The reaction P-O + HCl → P-Cl + H-O of one molecule with one P-O bond in Si32P4O74 supercell representing PSG with Si/P = 8 (at one 1.58 Å bond picked for a low product, with the attacked P bonded to 4 O, and the leaving O to 1 P and 1 Si at an angle of 143° to the bond, at the transition state) was studied in r2SCAN+rVV10 (remark: the glass is a bond-switching model), where its Bader effective charge of the P being attacked equals 3.41 e, its Bader charge of the leaving oxygen equals -1.44 e, its Bader charge of the chlorine from the molecule equals -0.58 e and its AIM charge on the hydrogen atom being transferred equals 0.63 e.